Q: What does DFT (PBEsol) give for a nanosheet of In6TeSe3S2?
A: The mean in-plane Young's modulus of the sheet is 50.08 N/m.

Task: estimate the PET-OMAD-S (machine-learned potential) result for a nanosheet of Ga3In3Se2STe3.
Answer: mean in-plane Young's modulus of the sheet 45.25 N/m

Q: What does DFT-LDA give for a nanosheet of BiI3?
A: The mean in-plane Young's modulus of the sheet is 14.24 N/m.

Task: estimate the r2SCAN meta-GGA result for a nanosheet of GaInSe2.
Answer: mean in-plane Young's modulus of the sheet 62.76 N/m and energy of mixing from InSe and GaSe as such sheets 14.26 meV/atom

Q: What does DFT (PBE) give for a sheet of Hf3Se2S4?
A: The mean in-plane Young's modulus of the sheet is 79.82 N/m.

Task: estimate the revPBE+D3(BJ) result for a nanosheet of BP.
Answer: mean in-plane Young's modulus of the sheet 136.9 N/m

Q: What does GFN1-xTB (tight binding) give for a nanosheet of B6P5N?
A: The mean in-plane Young's modulus of the sheet is 137.2 N/m.

Task: estimate the r2SCAN meta-GGA result for a nanosheet of FeCl3 (remark: not the ground state).
Answer: mean in-plane Young's modulus of the sheet 28.30 N/m and largest spin moment on one atom 3.994 μB

Q: What does SevenNet-0 (machine-learned potential) give for a sheet of VOCl?
A: The mean in-plane Young's modulus of the sheet is 59.67 N/m.

Q: What does DFT-LDA give for a nanosheet of AlB3N4?
A: The mean in-plane Young's modulus of the sheet is 192.2 N/m.

Task: estimate the DFT (PBEsol) result for a nanosheet of Al6Te3Se2S.
Answer: mean in-plane Young's modulus of the sheet 63.72 N/m

Q: What does DFT (PBE) give for a sheet of Mo3SeS5?
A: The mean in-plane Young's modulus of the sheet is 120.0 N/m.

Q: What does DFT (PBE) give for a nanosheet of SnS2?
A: The mean in-plane Young's modulus of the sheet is 65.33 N/m.

Task: estimate the PET-MAD-S 1.6 (machine-learned potential) result for a nanosheet of MgBr2.
Answer: mean in-plane Young's modulus of the sheet 34.22 N/m

Task: estimate the DFT (PBE) result for a nanosheet of Ga6Te2SeS3.
Answer: mean in-plane Young's modulus of the sheet 63.98 N/m

Q: What does r2SCAN meta-GGA give for a sheet of Ga6TeS2Se3?
A: The mean in-plane Young's modulus of the sheet is 77.88 N/m.